- Pt₈GeSi₇ (Pm), (001) plane strained biaxially by +2.4%, remaining dimensions unchanged: SevenNet-0 (machine-learned potential) strain-induced change in total energy 17.20 meV atom⁻¹, mean in-plane stress (negative in compression) 6.876 GPa
- InGaAlP₃ (P3m1), (0001) plane strained biaxially by +2%, remaining dimensions unchanged: TASK hole conductivity effective mass (directional harmonic mean) 0.295 m_0